rVV10 run on monoclinic vanadium ditelluride finished: lattice parameter along the a axis = 14.59 Å, length of lattice vector b = 3.640 Å, c-axis lattice parameter = 9.298 Å, calculated density = 6.590 g/cm3, mean distance to the closest neighbouring atom = 2.667 Å, β (conventional cell) = 110.4 °
hybrid DFT (HSE06) run on Ta2Rh2GaAl intermetallic in Amm2 finished: mean density of states in a window of roughly ±0.4 eV centred on EF = 0.368 states/eV per atom
AM05 run on magnesium orthosilicate in P-3m1, Nb substitutional on Si (Nb_Si), 1 out of 6 (remark: doubtful: it includes the strain energy of another functional's geometry) finished: energy of substitution = 3.63 eV
HISS run on MoNiCu in P-6m2, (11-20) surface, 8.2 Å film (remark: doubtful: it includes the strain energy of another functional's geometry) finished: E_surf = 2.70 J/m^2
HSE06+D3(BJ) run on VSe2H in R3m, sheet, 1 layer finished: calculated energy gap = 2.31 eV
DFT (r2SCAN) run on LaPo in Fm-3m finished: volume = 36.7 A^3/atom
DFT (r2SCAN) run on In2Ga3As3Sb2 in Cm, neutral As vacancy (next to 3 Ga and 1 In), 30-atom cell, from the pure elements (remark: doubtful) finished: energy of formation = 2.92 eV
PET-OMAD-S (machine-learned potential) run on B6P5Sb in Cm, neutral Sb-on-P antisite (site 4 of 5), 48-atom cell, from the pure elements finished: energy of formation = 2.18 eV
BEEF-vdW run on NbNi2Te2Se in P-1, neutral Se-on-Nb antisite defect (Se_Nb), 36-atom supercell, elemental reference states (remark: doubtful: it includes the strain energy of another functional's geometry) finished: energy of formation = 3.09 eV
hybrid DFT (HSE06) run on Cr3Mn4 intermetallic in I4/mmm, (1 0 1) face, film 8.2 angstroms in thickness (remark: doubtful: it includes the strain energy of another functional's geometry) finished: E_surf = 3.72 J/m^2
DFT (r2SCAN) run on AgAl intermetallic in Pmmn, (0 0 1) face, film 9.4 angstroms in thickness finished: electron work function = 4.05 eV
mBEEF run on RbCrSe2 in R-3m finished: effective mass of electrons = 0.46 m₀